DFT results

SiBi3O7 (P63), neutral Si vacancy, 44-atom cell, from the pure elements
functional: HSE06
remark: doubtful: it includes the strain energy of another functional's geometry
defect formation energy: 8.9 eV